r²SCAN run on Pd3Mg (I4/mmm) (remark: doubtful: the average over energy may be far from the value at the Fermi level itself, and can even change the other way) finished: D(E) averaged from about 0.2 eV below to about 0.2 eV above E_F = 0.621 states/eV per atom
PBEsol run on Mo2WAl (P4/mmm) finished: D(E) averaged from about 0.2 eV below to about 0.2 eV above E_F = 0.977 states/eV per atom, average electron speed at the Fermi level = 3.199 10⁵ m/s, polycrystalline shear modulus in the Voigt-Reuss-Hill approximation = 80.27 GPa, Hill-averaged Young's modulus = 216.1 GPa, c11 = 307.3 GPa, c12 = 188.7 GPa
optB88-vdW run on Sc₂SbS (Pmmn) finished: D(E) averaged from about 0.2 eV below to about 0.2 eV above E_F = 0.537 states/eV per atom
HSE06 run on Ta₃Os (Pm3̄n), -0.75% [110] uniaxial strain finished: D(E) averaged from about 0.2 eV below to about 0.2 eV above E_F = 0.450 states/eV per atom
PBEsol run on TaW₂B₄ (Immm) finished: D(E) averaged from about 0.2 eV below to about 0.2 eV above E_F = 0.306 states/eV per atom, polycrystalline shear modulus in the Voigt-Reuss-Hill approximation = 216.9 GPa, Hill-averaged Young's modulus = 538.2 GPa, isotropic Poisson ratio (VRH) = 0.241, longitudinal sound velocity v_l (polycrystalline) = 6.639 km s⁻¹, polycrystalline shear wave velocity = 3.880 km s⁻¹
WC run on Hf₃Au₅ (P4/mmm), in the unit cell of Ti₃Au₅ finished: D(E) averaged from about 0.2 eV below to about 0.2 eV above E_F = 0.507 states/eV per atom
PBEsol run on Cd₂PbS₃ (I4/mmm), in the unit cell of Cd₂HgS₃ finished: D(E) averaged from about 0.2 eV below to about 0.2 eV above E_F = 0.104 states/eV per atom
PBEsol run on V5RuGe2 (P-4m2), -1.6% uniaxial strain along [100] finished: D(E) averaged from about 0.2 eV below to about 0.2 eV above E_F = 0.548 states/eV per atom, strain energy E_s = 3.592 meV atom⁻¹, longitudinal stress in uniaxial tension (+) or compression (−) = -5.603 GPa
optB86b-vdW run on MgTaNi₂ (P4/mmm) finished: D(E) averaged from about 0.2 eV below to about 0.2 eV above E_F = 0.572 states/eV per atom, average electron speed at the Fermi level = 3.843 10⁵ m/s
PBEsol run on bismuth selenide (Bi₂Se₃) (R3̄m) (remark: doubtful: the average over energy may be far from the value at the Fermi level itself, and can even change the other way) finished: D(E) averaged from about 0.2 eV below to about 0.2 eV above E_F = 0.244 states/eV per atom
r²SCAN run on CrPt₅As (P4/mmm) finished: D(E) averaged from about 0.2 eV below to about 0.2 eV above E_F = 0.735 states/eV per atom, spin polarization P close to the Fermi level = 70.68 %, largest single-site spin moment (m_max) = 3.081 μ_B
PBEsol run on RuSi (P21/c), on the lattice of FeSi finished: D(E) averaged from about 0.2 eV below to about 0.2 eV above E_F = 0.417 states/eV per atom
OFR2 run on Ti₄NiAg (P4/mmm), +2% (110) biaxial strain finished: D(E) averaged from about 0.2 eV below to about 0.2 eV above E_F = 0.743 states/eV per atom
rSCAN run on YFeGa (P4/nmm) finished: D(E) averaged from about 0.2 eV below to about 0.2 eV above E_F = 0.593 states/eV per atom
GFN1-xTB (tight binding) run on molybdenum sesquisulfide (Mo₂S₃) (P2₁/m) (remark: doubtful: it relaxed to a cell whose proportions differ from the given one's by over 8%) finished: D(E) averaged from about 0.2 eV below to about 0.2 eV above E_F = 0.278 states/eV per atom
r²SCAN run on VCo₂Si₃ (R3m) finished: D(E) averaged from about 0.2 eV below to about 0.2 eV above E_F = 0.413 states/eV per atom
PBEsol run on Sc2ZrPd (P4/mmm), +0.5% biaxial strain in the (001) plane (remark: doubtful: the average over energy may be far from the value at the Fermi level itself, and can even change the other way) finished: D(E) averaged from about 0.2 eV below to about 0.2 eV above E_F = 1.101 states/eV per atom
SCAN run on MoRh₈ (I4/mmm) finished: D(E) averaged from about 0.2 eV below to about 0.2 eV above E_F = 0.929 states/eV per atom
WC run on RuAu7 (Fm-3m), on the lattice of RuIr7 finished: D(E) averaged from about 0.2 eV below to about 0.2 eV above E_F = 0.659 states/eV per atom, largest single-site spin moment (m_max) = 0.000 μ_B
PBEsol+SOC run on LaAu₅ (P6/mmm) finished: D(E) averaged from about 0.2 eV below to about 0.2 eV above E_F = 0.458 states/eV per atom
rev-vdW-DF2 run on WPtSe₄ (C2/m) finished: D(E) averaged from about 0.2 eV below to about 0.2 eV above E_F = 0.495 states/eV per atom
HSE06 run on Fe₃Pd₄ (R3) finished: D(E) averaged from about 0.2 eV below to about 0.2 eV above E_F = 0.372 states/eV per atom, spin polarization P close to the Fermi level = -42.65 %, largest single-site spin moment (m_max) = 3.484 μ_B
r²SCAN run on LaAgAuGa₂ (P4/nmm) finished: D(E) averaged from about 0.2 eV below to about 0.2 eV above E_F = 0.534 states/eV per atom
SCAN run on body-centered cubic vanadium finished: D(E) averaged from about 0.2 eV below to about 0.2 eV above E_F = 1.737 states/eV per atom, average electron speed at the Fermi level = 4.047 10⁵ m/s
r²SCAN+D3(BJ) run on TaNbO₄ (R3m) finished: D(E) averaged from about 0.2 eV below to about 0.2 eV above E_F = 0.885 states/eV per atom
r²SCAN run on RuNi6Cu (P4/mmm) finished: D(E) averaged from about 0.2 eV below to about 0.2 eV above E_F = 0.855 states/eV per atom, spin polarization P close to the Fermi level = -51.05 %, polycrystalline shear modulus in the Voigt-Reuss-Hill approximation = 91.75 GPa, Hill-averaged Young's modulus = 240.4 GPa, c11 = 284.6 GPa, c12 = 159.5 GPa
HSEsol run on FeRuPt₄Ni₄ (P4mm) finished: D(E) averaged from about 0.2 eV below to about 0.2 eV above E_F = 0.419 states/eV per atom, spin polarization P close to the Fermi level = -20.69 %, largest single-site spin moment (m_max) = 3.401 μ_B
HSE06 run on Co₃PtNi₂ (P2/m), [010] axis strained by +2.25%, remaining dimensions unchanged finished: D(E) averaged from about 0.2 eV below to about 0.2 eV above E_F = 0.294 states/eV per atom, spin polarization P close to the Fermi level = -31.31 %, largest single-site spin moment (m_max) = 2.253 μ_B
r²SCAN run on YCoFeGe₂ (I4̄m2) finished: D(E) averaged from about 0.2 eV below to about 0.2 eV above E_F = 0.478 states/eV per atom
AM05 run on Cu₂AuIn₄ (C2/m) finished: D(E) averaged from about 0.2 eV below to about 0.2 eV above E_F = 0.370 states/eV per atom
PBEsol run on SrPt₂AlGe (P4/nmm) finished: D(E) averaged from about 0.2 eV below to about 0.2 eV above E_F = 0.618 states/eV per atom
HSE12 run on Fe₆InSb (P4/mmm), +2.4% (001) biaxial strain finished: D(E) averaged from about 0.2 eV below to about 0.2 eV above E_F = 0.401 states/eV per atom, spin polarization P close to the Fermi level = -58.40 %, largest single-site spin moment (m_max) = 3.284 μ_B